Simulation summary

scalar-relativistic r2SCAN run on an isolated pair of neutral Rb and Tc atoms, lowest electronic state found, head-on collision, by centre-of-mass energy (remark: not checked against measurements; r2SCAN's free Tc atom has a configuration that isn't the lowest in CCSD(T)) finished: distance of closest approach (at 1 eV) = 2.234 Å, distance of closest approach (at 3 eV) = 1.972 Å, distance of closest approach (at 10 eV) = 1.689 Å, distance of closest approach (at 30 eV) = 1.435 Å, distance of closest approach (at 100 eV) = 1.150 Å, distance of closest approach (at 300 eV) = 0.905 Å
scalar-relativistic LDA run on isolated V⁰–Ge⁰ atom pair, head-on impact, CM-frame energies, lowest electronic state obtained (remark: not checked against measurements) finished: distance of closest approach (at 1 eV) = 1.689 Å, distance of closest approach (at 3 eV) = 1.614 Å, distance of closest approach (at 10 eV) = 1.453 Å, distance of closest approach (at 30 eV) = 1.243 Å, distance of closest approach (at 100 eV) = 0.993 Å, distance of closest approach (at 300 eV) = 0.757 Å
scalar-relativistic PBE0 run on isolated Cs⁰–Au⁰ atom pair, head-on impact, CM-frame energies, lowest electronic state obtained (remark: not checked against measurements) finished: distance of closest approach (at 1000 eV) = 0.780 Å, distance of closest approach (at 3000 eV) = 0.573 Å
scalar-relativistic PBE0 run on isolated Mg⁰–Re⁰ atom pair, head-on impact, CM-frame energies, lowest electronic state obtained (remark: not checked against measurements) finished: distance of closest approach (at 300 eV) = 0.769 Å, distance of closest approach (at 1000 eV) = 0.543 Å, distance of closest approach (at 3000 eV) = 0.3754 Å
scalar-relativistic MP2 run on isolated Rb⁰–Ba⁰ atom pair, head-on impact, CM-frame energies, lowest electronic state obtained (remark: not checked against measurements) finished: distance of closest approach (at 1000 eV) = 0.703 Å
scalar-relativistic LDA run on isolated Zn⁰–Sn⁰ atom pair, head-on impact, CM-frame energies, lowest electronic state obtained (remark: not checked against measurements) finished: distance of closest approach (at 1 eV) = 1.952 Å, distance of closest approach (at 3 eV) = 1.823 Å, distance of closest approach (at 10 eV) = 1.605 Å, distance of closest approach (at 30 eV) = 1.368 Å, distance of closest approach (at 100 eV) = 1.107 Å, distance of closest approach (at 300 eV) = 0.875 Å
scalar-relativistic LDA run on an isolated pair of neutral Fe and Ag atoms, lowest electronic state found, head-on collision, by centre-of-mass energy (remark: not checked against measurements) finished: distance of closest approach (at 1 eV) = 1.820 Å, distance of closest approach (at 3 eV) = 1.721 Å, distance of closest approach (at 10 eV) = 1.536 Å, distance of closest approach (at 30 eV) = 1.310 Å, distance of closest approach (at 100 eV) = 1.049 Å, distance of closest approach (at 300 eV) = 0.817 Å
scalar-relativistic CCSD(T) run on isolated Fe⁰–Cs⁰ atom pair, head-on impact, CM-frame energies, lowest electronic state obtained (remark: not checked against measurements) finished: distance of closest approach (at 1 eV) = 2.237 Å, distance of closest approach (at 30 eV) = 1.385 Å, distance of closest approach (at 100 eV) = 1.102 Å, distance of closest approach (at 300 eV) = 0.868 Å, distance of closest approach (at 1000 eV) = 0.625 Å, distance of closest approach (at 3000 eV) = 0.4487 Å
scalar-relativistic LDA run on isolated F⁰–Sb⁰ atom pair, head-on impact, CM-frame energies, lowest electronic state obtained (remark: not checked against measurements) finished: distance of closest approach (at 1 eV) = 1.445 Å, distance of closest approach (at 3 eV) = 1.403 Å, distance of closest approach (at 10 eV) = 1.302 Å, distance of closest approach (at 30 eV) = 1.152 Å, distance of closest approach (at 100 eV) = 0.936 Å, distance of closest approach (at 300 eV) = 0.701 Å
scalar-relativistic CCSD(T) run on isolated He⁰–Ca⁰ atom pair, head-on impact, CM-frame energies, lowest electronic state obtained (remark: not checked against measurements) finished: distance of closest approach (at 1 eV) = 1.898 Å, distance of closest approach (at 3 eV) = 1.511 Å, distance of closest approach (at 10 eV) = 1.175 Å, distance of closest approach (at 30 eV) = 0.862 Å, distance of closest approach (at 100 eV) = 0.558 Å, distance of closest approach (at 300 eV) = 0.3672 Å
scalar-relativistic Hartree-Fock run on an isolated pair of neutral Sb and Hf atoms, lowest electronic state found, head-on collision, by centre-of-mass energy (remark: not checked against measurements) finished: distance of closest approach (at 300 eV) = 0.990 Å, distance of closest approach (at 1000 eV) = 0.739 Å, distance of closest approach (at 3000 eV) = 0.544 Å
scalar-relativistic PBE0 run on isolated F⁰–As⁰ atom pair, head-on impact, CM-frame energies, lowest electronic state obtained (remark: not checked against measurements) finished: distance of closest approach (at 1 eV) = 1.331 Å, distance of closest approach (at 3 eV) = 1.285 Å, distance of closest approach (at 10 eV) = 1.181 Å, distance of closest approach (at 30 eV) = 1.035 Å, distance of closest approach (at 100 eV) = 0.836 Å, distance of closest approach (at 300 eV) = 0.626 Å
scalar-relativistic MP2 run on isolated Cd⁰–W⁰ atom pair, head-on impact, CM-frame energies, lowest electronic state obtained (remark: not checked against measurements) finished: distance of closest approach (at 300 eV) = 0.971 Å
scalar-relativistic LDA run on isolated Si⁰–Pt⁰ atom pair, head-on impact, CM-frame energies, lowest electronic state obtained (remark: not checked against measurements) finished: distance of closest approach (at 1000 eV) = 0.573 Å, distance of closest approach (at 3000 eV) = 0.4015 Å
scalar-relativistic PBE0 run on isolated Rb⁰–Lu⁰ atom pair, head-on impact, CM-frame energies, lowest electronic state obtained (remark: not checked against measurements) finished: distance of closest approach (at 1 eV) = 2.594 Å, distance of closest approach (at 3 eV) = 2.239 Å, distance of closest approach (at 10 eV) = 1.850 Å, distance of closest approach (at 30 eV) = 1.519 Å, distance of closest approach (at 100 eV) = 1.190 Å, distance of closest approach (at 300 eV) = 0.928 Å
scalar-relativistic r2SCAN run on isolated K⁰–In⁰ atom pair, head-on impact, CM-frame energies, lowest electronic state obtained (remark: not checked against measurements) finished: distance of closest approach (at 1000 eV) = 0.595 Å, distance of closest approach (at 3000 eV) = 0.4028 Å